DFT results

With rev-vdW-DF2, we obtain for the band of the antisymmetric C-H stretch of CH3 bonded to Si (6 modes per cell) at the reacting site before the step O-SiMe3* + MgCp2 → O-Mg(C5H5)* + Si(C5H5)Me3 (earlier: SiMe3(NMe2) binds at O-H and loses NMe2 as HNMe2) on α-cristobalite SiO2(101) with 4.9 single silanols per nm² (1.6 nm² cell) (remark: such values missed their lab check in r2SCAN+rVV10) an intensity-weighted band centre (harmonic) of 3010 cm⁻¹.